With DFT (r2SCAN), we obtain for an O atom (bonded to 2 In, 1 Ga and 1 Zn; 2.78 Å from the defect) at an O vacancy holding one H (charge +1; as H on metal; the missing O was bonded to 3 In and 1 Zn; nearest metals Zn at 1.8 Å, In at 2.2 Å, In at 2.3 Å, In at 2.5 Å and Zn at 3.0 Å) in InGaZnO4 (amorphous) (remark: such values missed their lab check; a learned potential made the glass) a ¹⁷O C_Q of 1.88 MHz and an asymmetry parameter of the nuclear quadrupole interaction of 0.41.